- TmZr5(20-21) (P-62m): r2SCAN specific surface energy 1.76 J m-2
- ordered Sc0.25Ga0.75N (Cm), bands: hse06, direction: fastest, kelvin: 300, field: 100, length: 50: ensemble Monte Carlo (on r2SCAN's valleys corrected by HSE06) transient electron drift velocity averaged over the initial 50 nm at 100 kV/cm 2.15 10⁷ cm/s, MC-simulated electron mobility μn along the applied field 1700 cm² V⁻¹ s⁻¹